According to r2SCAN shifted to the HSE06 gap, Na2O8Sn3Sr (No. 160) has a n_⊥c (λ = 589 nm) of 1.84 and a n_c(589 nm) of 1.77.